La5Ag4Sn (P4/mmm), +2.25% shear strain between [110] and [001] by DFT-r2SCAN → mean distance to the nearest neighbour 3.277 Å, shortest distance from Sn to its first shell of neighbours 3.342 Å, longest distance from Sn to its first shell of neighbours 4.041 Å
ordered Cs2Se0.25S0.25Te0.5 (P2/m, no. 10), on the lattice of Rb8SeSTe2 by DFT-HSE06 → mean distance to the nearest neighbour 3.469 Å, mean distance from the Cs site to its first shell of neighbours 3.848 Å
YLu2NbO7 (Cmcm, no. 63), on the lattice of LaLu2NbO7 by DFT-r2SCAN → mean distance to the nearest neighbour 2.090 Å, mean distance from the Y site to its 8 nearest neighbours 2.514 Å
Ba2MnP2O8 (C2/m, no. 12), +1.6% biaxial strain in the (001) plane, other dimensions held by DFT-HSE06 → mean distance to the nearest neighbour 1.765 Å, shortest distance from O to its first shell of neighbours 1.525 Å, longest distance from O to its first shell of neighbours 1.558 Å
PtAu5 (P-62m, no. 189), -3% uniaxial strain along [1-100], other dimensions held by DFT-r2SCAN → mean distance to the nearest neighbour 2.772 Å, shortest distance from Au to its first shell of neighbours 2.747 Å, longest distance from Au to its first shell of neighbours 2.925 Å
HfTaTeSSe2 (Pm, no. 6), +2.4% biaxial strain in the (001) plane, other dimensions held by r2SCAN+rVV10 → mean distance to the nearest neighbour 2.622 Å, shortest distance from Ta to its first shell of neighbours 2.512 Å, longest distance from Ta to its first shell of neighbours 2.810 Å
TiCrB4 (P6/mmm, no. 191), on the lattice of MnCrB4 by DFT-PBEsol → mean distance to the nearest neighbour 1.878 Å, mean distance from the Ti site to its 12 nearest neighbours 2.287 Å
HfO2 (Fm-3m), on the lattice of AmO2 by DFT-PBEsol → mean distance to the nearest neighbour 2.307 Å, mean distance from the Hf site to its 8 nearest neighbours 2.307 Å
SrLiP (P6_3/mmc, no. 194), on the lattice of SrLiAs by DFT-PBEsol → mean distance to the nearest neighbour 2.808 Å, mean distance from the P site to its 3 nearest neighbours 2.577 Å
La2Ni3MnSi4 (P-4m2, no. 115), on the lattice of La2Ni3MnGe4 by DFT-r2SCAN → mean distance to the nearest neighbour 2.596 Å, mean distance from the Si site to its first shell of neighbours 2.453 Å
Pb3Zn2S4Se (R3m, no. 160), on the lattice of Pb3Cd2S4Se by DFT-PBEsol → mean distance to the nearest neighbour 2.693 Å, mean distance from the Zn site to its 6 nearest neighbours 2.749 Å
Ba2CdAs2 (Ibam, no. 72), +4.5% shear strain between [001] and [010] by DFT-HSE06 → mean distance to the nearest neighbour 2.986 Å, shortest distance from Cd to its first shell of neighbours 2.741 Å, longest distance from Cd to its first shell of neighbours 2.786 Å